Task: estimate the DFT (r2SCAN) result for Mn2PdPt9 (P4/mmm).
Answer: (ρλ)_max (worst transport axis) 15.8 ×10⁻¹⁶ Ω m²

Q: What does DFT (r2SCAN) give for GeLa5Zn4 (P4/mmm)?
A: The (ρλ)_max (worst transport axis) is 37.1 ×10⁻¹⁶ Ω m².

Q: What does DFT (r2SCAN) give for AlBiTi6 (Amm2)?
A: The (ρλ)_max (worst transport axis) is 34.5 ×10⁻¹⁶ Ω m².

Q: What does DFT (r2SCAN) give for AlCo2W (P4/mmm)?
A: The (ρλ)_max (worst transport axis) is 18.6 ×10⁻¹⁶ Ω m².

Task: estimate the DFT (r2SCAN) result for Sr8Ga3N8 (C2/m).
Answer: (ρλ)_max (worst transport axis) 280 ×10⁻¹⁶ Ω m² and transport spin polarisation -38 %

Q: What does DFT (r2SCAN) give for ordered MgIn4.5Ga0.5 (P4/mmm)?
A: The (ρλ)_max (worst transport axis) is 11.1 ×10⁻¹⁶ Ω m².

Task: estimate the DFT (r2SCAN) result for InPd5 (Cmmm).
Answer: (ρλ)_max (worst transport axis) 12.7 ×10⁻¹⁶ Ω m²

Q: What does DFT (r2SCAN) give for MnRh5Al4 (P4/mmm)?
A: The (ρλ)_max (worst transport axis) is 30.8 ×10⁻¹⁶ Ω m² and the transport spin polarisation is 11 %.

Task: estimate the r2SCAN+rVV10 result for Ni5PtTe12 (C2/m).
Answer: (ρλ)_max (worst transport axis) 29.0 ×10⁻¹⁶ Ω m²

Task: estimate the DFT (r2SCAN) result for CoSnTi4 (P4/mcc).
Answer: (ρλ)_max (worst transport axis) 23.2 ×10⁻¹⁶ Ω m²

Task: estimate the DFT (r2SCAN) result for Sr2PtAg (Amm2).
Answer: (ρλ)_max (worst transport axis) 34.1 ×10⁻¹⁶ Ω m²

Q: What does DFT (r2SCAN) give for RuSc8Sn2 (Immm)?
A: The (ρλ)_max (worst transport axis) is 35.4 ×10⁻¹⁶ Ω m² and the transport spin polarisation is 11 %.

Task: estimate the DFT (r2SCAN) result for CaIn5 (Cmmm).
Answer: (ρλ)_max (worst transport axis) 17.9 ×10⁻¹⁶ Ω m²

Q: What does DFT (r2SCAN) give for RhCuAg (P4/nmm)?
A: The (ρλ)_max (worst transport axis) is 15.3 ×10⁻¹⁶ Ω m².

Task: estimate the DFT (r2SCAN) result for PtY4Zn3 (P4/mmm).
Answer: (ρλ)_max (worst transport axis) 21.4 ×10⁻¹⁶ Ω m²

Q: What does DFT (r2SCAN) give for PdSrZn (Pnma)?
A: The (ρλ)_max (worst transport axis) is 21.5 ×10⁻¹⁶ Ω m².